Simulation summary

orthorhombic Ag<sub>5</sub>CdSn<sub>2</sub> (Pmm2) / PET-MAD-S 1.6 (machine-learned potential) / shear modulus (Hill average) 19.23 GPa / Young's modulus (Hill average) 53.12 GPa